r²SCAN run on Ba2Zn4Ga3Si (P-4m2), neutral Zn vacancy (site 3 of 3), 30-atom cell finished: density of states within about 0.4 eV of the Fermi level = 0.441 states/eV per atom
HSE run on Sc3Pt2Au (P4/mmm), neutral Sc_Pt, 24-atom simulation cell (remark: doubtful: the average over energy may be far from the value at the Fermi level itself, and can even change the other way) finished: density of states within about 0.4 eV of the Fermi level = 0.465 states/eV per atom